W2CrFe in Fm-3m, on the lattice of Ta2CrFe by WC (remark: doubtful: the run may have ended in a false, metastable or unconverged electronic or spin state) => mean density of states in a window of roughly ±0.2 eV centred on E_F 1.631 states/eV per atom
intermetallic Ta₃Cr₅ in P4/mmm, #123 by mBEEF => mean density of states in a window of roughly ±0.2 eV centred on E_F 0.582 states/eV per atom
intermetallic Au₂Ag₅ in C2/m, #12 by AM05 => mean density of states in a window of roughly ±0.2 eV centred on E_F 0.264 states/eV per atom
TaRh2Al3 in P4mm by rSCAN (remark: doubtful: the average over energy may be far from the value at the Fermi level itself, and can even change the other way) => mean density of states in a window of roughly ±0.2 eV centred on E_F 0.449 states/eV per atom
intermetallic Sc₂ZrZn₆ in P6/mmm, #191 by HSE06 => mean density of states in a window of roughly ±0.2 eV centred on E_F 0.561 states/eV per atom
intermetallic V₂TaSn in Cmcm, #63, (001) in-plane biaxial strain of -1.5% by HSE06 => mean density of states in a window of roughly ±0.2 eV centred on E_F 0.548 states/eV per atom, strain-induced change in total energy 7.325 meV per atom, mean in-plane stress (negative in compression) -3.950 GPa
Pt5InP in P4/mmm, on the lattice of Pt5AlP by r2SCAN => mean density of states in a window of roughly ±0.2 eV centred on E_F 0.150 states/eV per atom
ThSi2-type YSi2 in I41/amd, +1.5% biaxial strain in the (001) plane, other dimensions held by r2SCAN-L => mean density of states in a window of roughly ±0.2 eV centred on E_F 0.432 states/eV per atom, strain-induced change in total energy 4.818 meV per atom, mean in-plane stress (negative in compression) 2.800 GPa
intermetallic Ba₃La in P-6m2, #187 by PBEsol => mean density of states in a window of roughly ±0.2 eV centred on E_F 1.465 states/eV per atom, mean Fermi velocity ⟨v_F⟩ 2.173 10⁵ m/s
CGe₂Si₅ in R3m, #160 by r2SCAN => mean density of states in a window of roughly ±0.2 eV centred on E_F 0.059 states/eV per atom
intermetallic MoCu₆Al in P4/mmm, #123, fixed MoNi₆Al cell by HISS => mean density of states in a window of roughly ±0.2 eV centred on E_F 0.376 states/eV per atom
intermetallic VCuAl₂ in P4/mmm, #123, fixed VPtAl₂ cell by HSE06 => mean density of states in a window of roughly ±0.2 eV centred on E_F 0.247 states/eV per atom, mean Fermi velocity ⟨v_F⟩ 5.112 10⁵ m/s
intermetallic Ti₃Mo₃IrAl in R3, #146 by HSE06 => mean density of states in a window of roughly ±0.2 eV centred on E_F 0.494 states/eV per atom
intermetallic MgWRh₂ in P4/mmm, #123, (100) in-plane biaxial strain of +4.5% by PBEsol => mean density of states in a window of roughly ±0.2 eV centred on E_F 0.690 states/eV per atom, mean in-plane stress (negative in compression) 12.60 GPa
Ta2W3CN4 in P-6m2 by HSE06 => mean density of states in a window of roughly ±0.2 eV centred on E_F 0.276 states/eV per atom
Zr2MoAu in P4/mmm by LDA => mean density of states in a window of roughly ±0.2 eV centred on E_F 0.774 states/eV per atom, mean Fermi velocity ⟨v_F⟩ 4.011 10⁵ m/s
ScC2 in P6/mmm by MS0 => mean density of states in a window of roughly ±0.2 eV centred on E_F 0.328 states/eV per atom, mean Fermi velocity ⟨v_F⟩ 6.733 10⁵ m/s
ordered W₀.₄Mo₀.₆C in P-6m2, #187 by OFR2 => mean density of states in a window of roughly ±0.2 eV centred on E_F 0.194 states/eV per atom
tetragonal MoB, (100) in-plane biaxial strain of -0.8% by r2SCAN+rVV10+SOC => mean density of states in a window of roughly ±0.2 eV centred on E_F 0.315 states/eV per atom, strain-induced change in total energy 2.708 meV per atom, mean in-plane stress (negative in compression) -5.326 GPa
intermetallic AgAl₃ in C2/c, #15 by HISS => mean density of states in a window of roughly ±0.2 eV centred on E_F 0.272 states/eV per atom
intermetallic MgZrCo in Cmcm, #63, at p = 3 GPa by r2SCAN+rVV10 => mean density of states in a window of roughly ±0.2 eV centred on E_F 0.624 states/eV per atom
intermetallic MgCuNiAl in F-43m, #216 by HISS => mean density of states in a window of roughly ±0.2 eV centred on E_F 0.255 states/eV per atom, mean Fermi velocity ⟨v_F⟩ 12.24 10⁵ m/s
intermetallic Ir₂NiPt₂ in R-3m, #166 by r2SCAN+rVV10 => mean density of states in a window of roughly ±0.2 eV centred on E_F 0.946 states/eV per atom, spin polarization near the Fermi level -9.82 %, largest local magnetic moment (spin contribution) 1.051 Bohr magnetons
Sr4MgAg in P4/mmm by HSE06 => mean density of states in a window of roughly ±0.2 eV centred on E_F 0.919 states/eV per atom